Computed values

- MoO5Se (space group P21/c): r2SCAN+U atomic volume 14.8 Å³ per atom